Formula	Case	Theory	Remark	Lattice parameter a [angstrom]	Cell parameter along the b axis [angstrom]	Lattice parameter c [angstrom]	V/Z [Å³]	Mean interoctahedral B–X–B bond angle [°]
perovskite BaZrO₃:Al,Ta (1 Al_Zr + 1 Ta_Zr per 8 f.u.)	lowest arrangement found, stress-free, space group Pm-3m, pseudocubic axes a ≤ b ≤ c	DFT (PBEsol)	not checked against measurements; its symmetry isn't settled	4.133	4.133	4.133	70.61	180.0